Simulation summary

With DFT-r2SCAN, we obtain for Zr5TaN6 (C2/m) a T_vis of a 10 nm film of 57 %, a spectral width of the hyperbolic regime of 0.00 eV and a ⟨ε_2^inter⟩ (800–2500 nm) of 11.